Simulation summary

PBEsol on HSE06 geometries run on corundum (Al2O3), C–Zn complex (C_Al–Zn_Al), charge -1, spin 1/2, about C1 symmetry, nucleus: O with 1 C at 1.39 Å and 3 Al at 1.95 to 2.22 Å, 1.39 Å from the atom with the most spin finished: Fermi contact hyperfine coupling a_iso of ¹⁷O = -11.6 MHz, ¹⁷O anisotropic hfi parameter (A∥ − a)/2 = -14.0 MHz, ¹⁷O C_Q = -8.68 MHz, Voronoi spin population of the atom = 0.078 electrons
HSE06 hybrid DFT run on m-ZrO2, Ge–Si complex (Ge_Zr–Si_Zr), charge -1, spin 1/2, about C1 symmetry, nucleus: O with 3 Zr at 2.15 to 2.29 Å and 1 Ge at 2.36 Å, 2.36 Å from the atom with the most spin (remark: this charge is never the stable one) finished: Fermi contact hyperfine coupling a_iso of ¹⁷O = -57.1 MHz, ¹⁷O anisotropic hfi parameter (A∥ − a)/2 = -14.2 MHz, ¹⁷O C_Q = 1.03 MHz, EFG asymmetry parameter η = 0.71, Voronoi spin population of the atom = 0.098 electrons, site-projected net spin of s character (PAW sphere) = 0.007 electrons